Calculated properties

Task: estimate the PBEsol on HSE06 geometries result for a $\mathrm{Ga_{Hf}}$-$\mathrm{Y_{Hf}}$ pair in ZrHfO$_{4}$ in Pc (polar orthorhombic phase, Hf and Zr in alternate (001) planes, charge -1, spin 1/2, about C1 symmetry, nucleus: Hf with 7 O at 2.05 to 2.24 Å, 3.64 Å from the atom with the most spin) (remark: a lower, rearranged state exists).
Answer: local spin population from Voronoi analysis -0.002 electrons

Task: estimate the DD-PBE0 on HSE06 geometries result for a $\mathrm{La_{Hf}}$-$\mathrm{Ta_{Hf}}$ pair in m-HfO$_{2}$ (charge -1, spin 1/2, about C1 symmetry, nucleus: Hf with 7 O at 2.06 to 2.26 Å, 3.41 Å from the atom with the most spin).
Answer: local spin population from Voronoi analysis 0.010 electrons